Simulation summary

crystal  space group  system  method  remark  result
alpha-quartz SiO2  P3221  Zr on Si's site next to interstitial Li, net spin 0 μB at charge +1 and 1 μB at charge 0  DFT-r2SCAN  such values missed their lab check  E(q = +1, R_eq of q = 0) − E(q = +1, R_eq of q = +1) 1.26 eV; Huang–Rhys factor in charge state +1, starting from the geometry of charge state 0 37; effective phonon energy at charge +1, +1/0 configuration coordinate 27 meV; effective phonon energy at charge 0, +1/0 configuration coordinate 29 meV; emission FWHM at 0 K for hole capture in charge state 0 0.60 eV
monoclinic HfO2(001) after fluorination, with 7.6 F atoms/nm² in bridge sites  -  N atom (bonded to 3 F, and to Hf of the surface) of intact adsorbed NF3, adsorbed at an areal density of 0.95/nm²  r²SCAN ΔSCF on r²SCAN+rVV10 geometries  not checked against measurements; one of several forms of this termination; the surface is metastable, as it has a lower form; at best metastable, as a reacted form is lower  N 1s BE shift, initial-state part (reference: N bonded to 3 F in gas-phase NF3) 1.32 eV
(0001) surface of fluorinated α-Al2O3, 15.3 F atoms/nm²  -  ligand transfer F* + SnCl4 → Cl* + SnFCl3, which hands Cl to a top Al atom (originally bonded to 3 O and 3 F), in-plane supercell area: 1.37 nm2  rev-vdW-DF2//r²SCAN+rVV10  r2SCAN+rVV10 missed its lab check on barriers; a lower path may exist; a surface atom is also pulled from its site  activation energy E_a, referenced to the adsorbed state 2.46 eV; TS energy relative to separated reactants 2.15 eV; barrier for the reverse step, starting from an intermediate 0.23 eV
Mn substituting for Si at the coherent interface of C54 TiSi2(001) with O-terminated α-quartz SiO2(0001)  -  one solute atom per 0.59 nm², matched at 1:1 surface cells, rotated by 0.1°, SiO2 strained by -2.9% and -3.4%, with a the shortest axis and c the longest  DFT-PBEsol  not checked against measurements; an idealized interface, with no sites tried inside the SiO2  segregation energy at the most stable site, relative to a substitutional site in bulk TiSi2 (negative = favorable segregation) -1.54 eV
bare InP(110)  -  etch step COF2(g) → COF (on 1 P) + F (on 1 In) (COF2 breaking its C-F bond), 1.47 nm² cell  RPBE//r²SCAN+rVV10  not checked against measurements; the adsorbed state is a chemically bound adduct; the path starts from an adduct  adsorption energy before reaction (negative if bound) 0.08 eV
the reaction AlH(CH3)2I* → AlH(CH3)2* + I* on Al/Cu-terminated θ-CuAl2(101)  -  -  harmonic transition-state theory on RPBE//rev-vdW-DF2  a bond is so stretched that an adsorbate may be little more than its pieces; the barrier may be far too high, as the path may not begin at the reactant's lowest pose  log10 k_f(200 °C) in s⁻¹ 8.8; log10 k_f(300 °C) in s⁻¹ 9.5; log10 k_f(400 °C) in s⁻¹ 9.9
ligand redistribution ReF6(g) + AlH(CH3)2(g) → ReHF5(g) + Al(CH3)2F(g)  -  -  transition-state theory with Eckart tunneling on r²SCAN-D4//ωB97X-D3(BJ)  not checked against measurements; overstated, as the saddle lies below the reactants; strong spin-orbit coupling is left out  log10 k_HPL at 100 °C (k in cm³/molecule/s) -12.3; log10 k_HPL at 200 °C (k in cm³/molecule/s) -12.9; log10 k_HPL at 300 °C (k in cm³/molecule/s) -13.2; log10 k_HPL at 400 °C (k in cm³/molecule/s) -13.4
amorphous indium gallium zinc oxide with an atomic ratio of In:Ga:Zn = 2:1:2  -  O atom (neighbours Ga at 1.83 Å (which has 4 O), Zn at 1.97 Å (3 O), In at 2.13 Å (4 O); 2.75 Å from the defect) at an O vacancy (charge 0; the missing O was bonded to 2 In and 1 Zn; nearest metals In at 1.7 Å, In at 1.9 Å, Zn at 2.0 Å, Zn at 2.9 Å and Ga at 3.6 Å), 1 eV smearing, energy calibration from the experimental ZnO peak position  LAK with a full core hole on r²SCAN geometries  such values missed their lab check; a learned potential made the glass  O K-edge absorption onset at a cross section of 0.25 Mb 531.85 eV; absorption-weighted mean photon energy ⟨E⟩ at the O K edge from 528 to 548 eV 538.09 eV; E_peak (O K-edge XAS, peak 1 of 3) 534.5 eV; O K-edge XAS peak position (peak 2 of 3) 536.4 eV; O K-edge photoabsorption peak location (no. 3 of 3) 544.7 eV
ligand redistribution Zr(C2H5)F3(g) + Zn(C2H5)2(g) → Zr(C2H5)2F2(g) + Zn(C2H5)F(g)  -  -  CCSD(T)//ωB97X-D3(BJ)  not checked against measurements  enthalpy of reaction at 298 K 119.5 kJ/mol
surface reaction CH3C(O)2CHC(C)O_ads → CH3C(O)2CHCO_ads + C_ads over Rh(100)  -  -  rev-vdW-DF2  this method missed its lab check  E_a from the adsorbed reactant 0.84 eV
bixbyite Y2O3  -  Ni_Y center, Y site with O coordination number 6 and average bond distance 2.28 Å, supercell moment 1 μB for charge 0, 2 μB for charge -1  DD-r²SCAN  -  ΔQ (0/-1) 2.57 amu^½ Å; largest atomic displacement between the 0 and -1 charge states 0.24 angstrom
one Ca atom on free-standing monolayer InSe with one Se vacancy in the upper face  -  -  RPBE on r²SCAN+rVV10 geometries  the same calculation in r2SCAN+rVV10 missed its lab check; a lower state that displaces an atom of the sheet isn't counted  depth of the deepest binding site below the free-atom energy (positive if bound) 2.44 eV; energy change from an adatom on the pristine sheet to the most stable site -1.50 eV
reaction Ru(acac)2(CO)2* → Ru(acac)(CO)2* + acac* on Al-terminated RuAl(100) precovered with 14.9 Al per nm²  -  1.61 nm² cell, acac: acetylacetonate  rev-vdW-DF2  this method missed its lab check on clean surfaces' barriers; the program warned about an electronic state; an adsorbed state may be short-lived; the layer is metastable; DFT didn't follow the whole path  E_a from the adsorbed reactant 0.39 eV
unfunctionalized GaN(10-10)  -  ordered monolayer of the thiol C2H6S (R-SH → RS* + H*, R = ethyl, H* on a surface anion), 2-molecule cell, 4.06 molecules/nm²  optB88-vdW on rev-vdW-DF2 geometries  this kind of calculation missed its lab check; such changes were mostly too negative  coating-induced vacuum level shift without band bending -0.90 eV
I* on Si-terminated MnP-type RhSi(011), axes b < a < c, pre-covered by 8.8 Cl/nm²  -  periodic surface cell of 1.58 square nanometres  rev-vdW-DF2  this method missed its lab check on clean surfaces  surface binding energy of the adsorbate, E_b (negative if bound) -2.12 eV; adsorption energy penalty vs. the clean surface (positive = weaker binding) 0.45 eV
hexagonal Ru  P63/mmc  Mn-H pair (Mn on Ru's site and interstitial H), supercell of 96 sites, pair distance 4.48 Å, 1 shared host neighbour, H with 6 neighbouring Ru  DFT-r2SCAN  -  shortest hydrogen-ruthenium distance 1.93 angstrom
protonolysis reaction GaF3 + CH3C(O)OH → Ga(CH3C(O)O)F2 + HF in the gas phase  -  -  transition-state theory with Eckart tunneling on ωB97M-V//ωB97X-D3(BJ)  this method missed its lab check on rates; in ωB97M-V at 300 °C it's limited by collisions, so only an upper bound; overstated, as the saddle lies below the reactants  log10 k_HPL at 100 °C (k in cm³/molecule/s) -9.5; log10 k_HPL at 200 °C (k in cm³/molecule/s) -9.4; log10 k_HPL at 300 °C (k in cm³/molecule/s) -9.4; log10 k_HPL at 400 °C (k in cm³/molecule/s) -9.4
first transition state in the aqueous cleavage of the Si-Si bond of SiF3-SiH3 (a cluster model of silicon) by water (helped by H3PO4)  -  3 further explicit waters, etchant at 1 mol/L, associative path; at this point: Si-O forms and 2 H transfers  ωB97M-V/SMD//B3LYP-D4  -  Si-Si WBO (bond to leaving group) 0.90; net atomic charge of the silicon centre from intrinsic atomic orbitals 1.65 e; IAO partial charge of the leaving silicon atom 0.29 e; WBI of the forming Si–O bond 0.43
an In vacancy near the interface of Al2O3 on In0.5Ga0.5As(110)  -  2.6 Å into the In0.5Ga0.5As from interface 2, the lower (110) face of In0.5Ga0.5As against Al2O3, at a site bonded to 4 As  DFT-HSE06  one site in one model; the carrier is trapped on other atoms nearby; the defect moves or rebonds away from this site; this method missed its lab check  Fermi-contact term A_iso for Ga-69, atom of highest spin density, q = -2 1174.8 MHz
AlN  -  W_Al center, charge +1, spin 1, about C3v symmetry, nucleus: N with 4 Al at 1.86 to 1.90 Å, 4.23 Å from the atom with the most spin, mean of 6 alike  r²SCAN on HSE06 geometries  -  e²Qq/h (¹⁴N) -0.10 MHz; Voronoi atomic spin population ρ 0.002 electrons
bare (0001) β-Si3N4  -  surface Si atom (bonded to H and 3 N; 0.2 Å below the adsorbate-free surface's top heavy atom; one of 2 alike) beside reacted Si2H6 (split into SiH2 (on N and Si), H (on Si) and SiH3 (on N and Si)), adsorbed at an areal density of 0.67/nm²  r²SCAN ΔSCF on r²SCAN+rVV10 geometries  its lab check passed, but had no case like this; the surface is metastable, as it has a lower form; other products may be lower  E_B(Si 2p3/2) (adsorbate-free surface E_vac = 0, calibrated to one experimental line) 106.92 eV; Si 2p3/2 chemical shift referenced to the substrate's own Si 2p3/2 line 0.11 eV; ΔBE_initial(Si 2p3/2) vs. substrate peak -0.01 eV; final-state (screening) contribution to the Si 2p3/2 binding energy shift from the substrate line 0.12 eV
amorphous In-Ga-O with In:Ga = 1:5  -  O atom (bonded to 3 Ga; 2.65 Å from the defect) at an O vacancy holding two H (charge 0; as two H on metals; the missing O was bonded to 3 Ga; nearest metals Ga at 1.9 Å, Ga at 1.9 Å, Ga at 2.1 Å, Ga at 3.1 Å and Ga at 3.6 Å)  HSE06 on r²SCAN geometries  such values missed their lab check; a learned potential made the glass  ¹⁷O C_Q 5.76 MHz
decomposition of adsorbed CCHC(O)O to adsorbed CHC and adsorbed CO2 on the Pt(111) surface  -  -  rev-vdW-DF2  this method missed its lab check  E_a from the adsorbed reactant 1.03 eV
Bi at the Σ13 (510)[001] symmetric tilt grain boundary in bcc Mo  -  solute coverage of one atom per 0.76 nm²  DFT-PBEsol  the same calculation in r2SCAN missed its lab check  E_seg,min (from a bulk Mo substitutional site, negative if bound) -1.92 eV